Simulation summary

* TiBi4 in P4/mcc: the Boltzmann equation for a metal (r²SCAN, scaled by Ziman's formula, with PBEsol's spin-orbit correction) r2SCAN Ziman electron-phonon resistivity at 77 K, SOC-corrected where applicable 27.03 μΩ·cm